Simulation summary

formula	case	theory	result
RhAl(110) in the CsCl structure with 8.0 × 10^14 H atoms/cm², deposited at random and then annealed	2 structures sampled and averaged, surface repeat unit of 100 Å²	DFT (r2SCAN)	mean Al-H bond length between added atoms and substrate 1.92 angstrom; mean Rh-H bond length between added atoms and substrate 1.77 angstrom
fluorite PtAl2(110) with one adsorbed H atom per cell	148 Å² surface cell	DFT (r2SCAN)	mean Al-H bond length between added atoms and substrate 1.79 angstrom
fcc Al(111) slab with one H adsorbate atom per surface supercell	in-plane cell area 111 Å²	DFT (r2SCAN)	mean Al-H bond length between added atoms and substrate 1.91 angstrom